{"compound": "trigonal Au3Ag2In4", "space_group": "P3m1", "method": "HSE06", "near-Fermi-level density of states (DOS, window half-width ≈ 0.4 eV) [states/eV per atom]": 0.303}
{"compound": "tetragonal Rh2AgSe4", "space_group": "I4_1/amd", "system": "neutral rhodium antisite on the silver site (RhAg), cell size N_atoms = 28", "method": "SCAN+rVV10", "near-Fermi-level density of states (DOS, window half-width ≈ 0.4 eV) [states/eV per atom]": 0.458}